Computed values

Formula  System  Method  Result
180-degree domain wall lying in (010) in ferroelectric Pca21 HfO2  ε_biax = -3% in the plane ⊥ polar axis, tetragonal pattern kept, polar layers shifted by ½ cell  r²SCAN+rVV10  mean bond length of Hf (inside a domain) 2.117 Å; mean bond length of Hf (at the wall) 2.150 Å; mean bond length of Hf (at the moving wall's transition state) 2.179 Å
180-degree domain wall lying in (010) in ferroelectric Pca21 Hf0.5Zr0.5O2  with the tetragonal pattern reversed and the polar layers in register, which is locally Pbca, cations ordered in planes that alternate along c, at -3% biaxial strain across the polar axis  r²SCAN+rVV10  mean bond length of Hf (inside a domain) 2.118 Å; mean bond length of Zr (inside a domain) 2.134 Å; mean bond length of Hf (at the wall) 2.117 Å; mean bond length of Zr (at the wall) 2.132 Å; mean bond length of Hf (at the moving wall's transition state) 2.156 Å; mean bond length of Zr (at the moving wall's transition state) 2.167 Å